First-principles data

Q: What does HSE06 on r²SCAN+rVV10 geometries give for a free-standing (100) film of 6 cation layers cut from antipolar orthorhombic (Pbca) ZrO2 (indexed on a 10.1 × 5.3 × 5.1 Å cell, at +1.5% biaxial strain, bare) (remark: not checked against measurements)?
A: The surface formation energy (mean of both faces, relative to the equally strained crystal) is 1.65 J m⁻², the energy with respect to strain-free monoclinic bulk (P21/c) is 554.2 meV per cation, the energy of the corresponding bulk at the same strain with respect to unstrained monoclinic (P21/c) bulk is 79.7 meV per cation and the absolute value of the vacuum-level discontinuity across the film is 0.00 eV.

Q: What does one-shot HSE06 on r²SCAN+rVV10 orbitals and geometries give for an isolated slab with 6 metal-atom layers built from bulk P21/c Hf$_{0.5}$Zr$_{0.5}$O$_2$ in the (010) orientation (alternating Hf and Zr planes, 1 H$_2$O adsorbed per 27 Å² cell on each surface) (remark: the same calculation in r2SCAN+rVV10 missed its lab check)?
A: The surface formation energy (mean of both faces, relative to the crystal and free H2O at 0 K) is 0.64 J m⁻² and the ΔE$_{ads}$ per H$_2$O vs. the bare slab (exothermic if negative) is -1.183 eV.